Calculated properties

hydroxyl-covered monoclinic ZrO2(-111) with a bridging OH density of 4.5 × 10¹⁴ cm⁻², surface Zr atom (bonded to 6 O, and to S of the adsorbate; 1.2 Å below the adsorbate-free surface's top heavy atom) beside reacted BuSH (split into C4H9S (on Zr) and H (on O)), at a coverage of 0.75/nm²; HSE06 ΔSCF on r2SCAN+rVV10 geometries (remark: its lab check passed, but had no case like this; other products may be lower; less sure for a transition metal in a compound); core-level Zr 3d5/2 binding-energy shift (relative to the substrate's own line) -0.07 eV